Computed values

DFT-PBE gives ZrSi₃O₈ [R3m, rhombohedral] (at p = 1.5 GPa) a volume change of -1.266 %.

DFT (r2SCAN) gives Zn₄MgO₅ [I4̄m2, tetragonal] (at p = 2.5 GPa) a volume change of -1.643 %.

DFT-PBE gives NiCo₃Si₄ [R3, rhombohedral] (at p = 8 GPa) a volume change of -3.415 %.

DFT-PBEsol gives Pt₃Fe [P4/mmm, tetragonal] (at p = 4.5 GPa) a volume change of -1.643 %.

r2SCAN+rVV10 gives GeO [P4/nmm, tetragonal] (at p = 0.5 GPa) a volume change of -1.054 %.

DFT-PBEsol gives NbScCa₂O₆ [P4/mmm, tetragonal] (at p = 3 GPa) a volume change of -1.721 %.

DFT-PBEsol gives Zn₂AsI [P6̄m2, hexagonal] (at p = 1 GPa) a volume change of -1.754 %.

DFT (r2SCAN) gives NiCo₂Si₆ [P3̄m1, trigonal] (at p = 12 GPa) a volume change of -5.359 %.

rev-vdW-DF2 gives RePtSe₄ [P3m1, trigonal] (at p = 3 GPa) a volume change of -5.795 %.

DFT-PBE gives FeMn₂CSn [P4/mmm, tetragonal] (at p = 4 GPa) a volume change of -2.151 %.

DFT-PBEsol predicts that MnCd₄Se₅ [R3m, rhombohedral] (at p = 1 GPa) has a volume change of -1.790 %.

DFT-PBE gives AlB₂P₂Sb [P3m1, trigonal] (at p = 2.5 GPa) a volume change of -2.335 %.

DFT-PBE gives Ca2FeMoBi4 [P-4m2] (at 6 GPa) a volume change of -9.752 %.

DFT-PBE gives Cu₃SbSe₄ [R3m, rhombohedral] (at p = 1.5 GPa) a volume change of -2.489 %.

DFT (r2SCAN) predicts that Ti₃PbSr₂O₉ [P4/mmm, tetragonal] (at p = 16 GPa) has a volume change of -6.959 %.

DFT-PBE predicts that Ru₂LaLiO₆ [P4/mmm, tetragonal] (at p = 5 GPa) has a volume change of -2.599 %.